DFT results

formula	symmetry	method	mean atoms-in-molecules (AIM) charge on Y [e]	mean atoms-in-molecules (AIM) charge on Sn [e]	mean atoms-in-molecules (AIM) charge on Te [e]
Y2SnTe	R-3m	r2SCAN+rVV10	1.69	-1.95	-1.43